{"compound": "bare TiN(100) versus amorphous SiO2 with 4.1 OH per nm²", "system": "initial uptake of bis(cyclopentadienyl)dimethylhafnium with no inhibitor, p_precursor = 10 Pa", "method": "transition-state theory on r2SCAN+rVV10 (no better than guessing on published processes)", "remark": "this method missed its lab check on sticking probabilities; first steps on ideal surfaces, not a film's selectivity; one patch of a glass that a learned potential made; the limits are for a further step that takes 1 s or no time; the slab has a lower form; this approach missed its lab check on selectivity", "lower bound of log10 of the TiN(100)-to-SiO2 uptake-rate ratio at 150 °C": -10.2, "lower bound of log10 of the TiN(100)-to-SiO2 uptake-rate ratio at 250 °C": -9.4, "lower bound of log10 of the TiN(100)-to-SiO2 uptake-rate ratio at 350 °C": -9.6, "upper bound on log10(r_TiN(100)/r_SiO2) at 150 °C": -5.5, "upper bound on log10(r_TiN(100)/r_SiO2) at 250 °C": -5.5, "upper bound on log10(r_TiN(100)/r_SiO2) at 350 °C": -5.2}